Simulation summary

crystal, case, functional, bond distance of the new Ga-Si bond in the product state [Å], bond distance of the new C-Si bond in the product state [Å]
otherwise H-saturated Si(001)(2×1), "reaction Ga(C2H5)3(g) → Ga(C2H5)2* + C2H5* (dissociative adsorption) at neighbouring atoms of two dimers in one row (bare Si and bare Si), cell cross-section 2.36 nm² parallel to the surface", r²SCAN+rVV10, 2.41, 1.90